First-principles data

When HfY2N3 (Immm) is calculated with r2SCAN, the transparency bandwidth above the lowest plasmon energy is 0.76 eV, the width of the photon-energy range with indefinite permittivity is 0.00 eV, the C* is 63, the CIE 1976 lightness (L*) is 42, the a* (+ red, − green) is 63 and the b* is -3.
We ran r2SCAN on Hf2MgN3 (C2/m) and found that its transparency bandwidth above the lowest plasmon energy is 0.00 eV, its width of the photon-energy range with indefinite permittivity is 0.00 eV, its C* is 28, its CIE 1976 lightness (L*) is 41, its a* (+ red, − green) is 28 and its b* is 2.
When BiLa2O2 (I4/mmm) is calculated with r2SCAN, the transparency bandwidth above the lowest plasmon energy is 0.63 eV, the width of the photon-energy range with indefinite permittivity is 1.67 eV, the C* is 32, the CIE 1976 lightness (L*) is 45, the a* (+ red, − green) is 30 and the b* is -9.
When NbSc4N5 (I4/m) is calculated with r2SCAN, the transparency bandwidth above the lowest plasmon energy is 0.00 eV, the width of the photon-energy range with indefinite permittivity is 0.00 eV, the C* is 17, the CIE 1976 lightness (L*) is 49, the a* (+ red, − green) is 17 and the b* is 3.
When rutile NbO2 (P42/mnm) is calculated with r2SCAN, the transparency bandwidth above the lowest plasmon energy is 0.73 eV, the width of the photon-energy range with indefinite permittivity is 1.32 eV, the C* is 3, the CIE 1976 lightness (L*) is 64, the a* (+ red, − green) is 0.00 and the b* is 3.
We ran r²SCAN+rVV10 on SnBaS (P4/nmm) and found that its transparency bandwidth above the lowest plasmon energy is 0.00 eV, its width of the photon-energy range with indefinite permittivity is 0.33 eV, its C* is 12, its CIE 1976 lightness (L*) is 78, its a* (+ red, − green) is -1 and its b* is 12.
When Mo2BiNaO6 (Fm-3m) is calculated with r2SCAN, the transparency bandwidth above the lowest plasmon energy is 0.72 eV, the C* is 22, the CIE 1976 lightness (L*) is 88, the a* (+ red, − green) is -5, the b* is 21 and the smallest principal plasma frequency ħω_p is 3.55 eV.
We ran r2SCAN on YCa2C6 (I4/mmm) and found that its transparency bandwidth above the lowest plasmon energy is 2.11 eV, its width of the photon-energy range with indefinite permittivity is 0.46 eV, its C* is 32, its CIE 1976 lightness (L*) is 37, its a* (+ red, − green) is 28 and its b* is 15.
When BaSr2BiF4 (P4/mmm) is calculated with r2SCAN, the transparency bandwidth above the lowest plasmon energy is 1.53 eV, the width of the photon-energy range with indefinite permittivity is 1.90 eV, the C* is 66, the CIE 1976 lightness (L*) is 62, the a* (+ red, − green) is 33 and the b* is 57.
When TiAlN2 (R-3m) is calculated with r²SCAN+rVV10, the transparency bandwidth above the lowest plasmon energy is 0.50 eV, the width of the photon-energy range with indefinite permittivity is 0.82 eV, the C* is 43, the CIE 1976 lightness (L*) is 51, the a* (+ red, − green) is 43 and the b* is -4.
We ran r2SCAN on Cu4AlS5 (I-4) and found that its transparency bandwidth above the lowest plasmon energy is 0.28 eV, its width of the photon-energy range with indefinite permittivity is 0.00 eV, its C* is 52, its CIE 1976 lightness (L*) is 41, its a* (+ red, − green) is 50 and its b* is 15.
We ran r2SCAN on GaCu3S4 (I-42m) and found that its transparency bandwidth above the lowest plasmon energy is 0.44 eV, its width of the photon-energy range with indefinite permittivity is 0.00 eV, its C* is 17, its CIE 1976 lightness (L*) is 30, its a* (+ red, − green) is 13 and its b* is -10.
We ran r2SCAN on WNbO2Cl4 (Cm) and found that its transparency bandwidth above the lowest plasmon energy is 1.35 eV, its width of the photon-energy range with indefinite permittivity is 1.60 eV, its C* is 14, its CIE 1976 lightness (L*) is 44, its a* (+ red, − green) is 9 and its b* is -11.
When LaZrN2 (Fd-3m) is calculated with r2SCAN, the transparency bandwidth above the lowest plasmon energy is 0.22 eV, the width of the photon-energy range with indefinite permittivity is 0.00 eV, the C* is 48, the CIE 1976 lightness (L*) is 43, the a* (+ red, − green) is 46 and the b* is -11.
We ran r2SCAN on Ti7Mg14O12N9 (P3m1) and found that its transparency bandwidth above the lowest plasmon energy is 0.50 eV, its width of the photon-energy range with indefinite permittivity is 0.22 eV, its C* is 17, its CIE 1976 lightness (L*) is 33, its a* (+ red, − green) is 2 and its b* is -17.
When Ni2CaSrH6 (Fm-3m) is calculated with r2SCAN, the transparency bandwidth above the lowest plasmon energy is 0.09 eV, the width of the photon-energy range with indefinite permittivity is 0.00 eV, the C* is 20, the CIE 1976 lightness (L*) is 42, the a* (+ red, − green) is 1 and the b* is -20.